formula, symmetry, system, functional, remark, highest zone-center phonon frequency [cm⁻¹]
AuCd-type NbPt, -, shear strain of +5.4% between the [010] and [001] directions, hybrid DFT (HSE06), without LO-TO splitting, 210
Ba2BiSbO6, "C2/m, monoclinic", -, DFT (PBEsol), without LO-TO splitting, 655